* a-InGaZnO4 at a low density of 5.24 g/cm³, 96 O atoms, non-defective cell, melt-quench realization 8: r2SCAN (remark: not checked against measurements; a learned potential made the glass) initial-state O 1s XPS shift (std. dev. over atoms) 0.33 eV, most negative O 1s core-level binding-energy shift from the average (initial-state approximation) -0.94 eV, maximum ΔE_B(O 1s) (initial-state, relative to the atoms' mean) 0.76 eV